Simulation summary

DFT-LDA run on RhPt5 intermetallic (space group P4/mmm, #123), (001) in-plane biaxial strain of +4.5% finished: average DOS within approximately ±0.2 eV of the Fermi level = 1.848 states/eV per atom
WC run on platinum monobismuthide (PtBi) (space group P63/mmc, #194), constrained to the PtSb lattice finished: average DOS within approximately ±0.2 eV of the Fermi level = 0.454 states/eV per atom